Simulation summary

| compound | symmetry | method | remark | E_f [eV/atom] | experimental value |
|---|---|---|---|---|---|
| V2PtS4Se2 | P3m1 | rVV10 | - | -0.68 | - |
| ReNiB2 | Amm2 | DFT (PBEsol) | - | -0.25 | - |
| CdHg2ZnTe4 | Amm2 | MACE-MPA-0 (machine-learned potential) | - | -0.33 | - |
| Zr3Mo3N4 | R32 | r2SCAN meta-GGA | - | -0.96 | - |
| Zr2InC MAX phase | P63/mmc | MS2 | doubtful: it includes the strain energy of another functional's geometry | -0.81 | - |
| LaAu4ZnIn | I-4m2 | SevenNet-l3i5 (machine-learned potential) | - | -0.53 | - |
| chalcopyrite CdSiAs2 | I-42d | DFT (PBEsol) | - | -0.10 | formation enthalpy = -74.5 kJ/mol, or -0.193 eV/atom |
| ScTiAl4 | F-43m | DFT-LDA | doubtful: it includes the strain energy of another functional's geometry | -0.43 | - |